DFT results

Within r2SCAN+U, NiCr5O9 (space group P-3) is found to have an EFG Vzz (Ni) of 0.25 ×10²¹ V/m², an EFG asymmetry parameter η at the Ni site of 0.00, a magnitude of the Ni quadrupole coupling constant of 0.990 MHz and a max. NQR freq. (Ni) of 0.495 MHz. TaZn2 (space group P63/mmc) was studied in r2SCAN, where its E_f equals -0.16 eV atom⁻¹. La2Pd4InSb3 (space group P-4m2) was studied in r2SCAN, where its E_f equals -0.96 eV atom⁻¹. Within r2SCAN, Li4 O12 Te3 V1 (space group P2) is found to have a magnetic moment per atom of 0.00 μB per atom.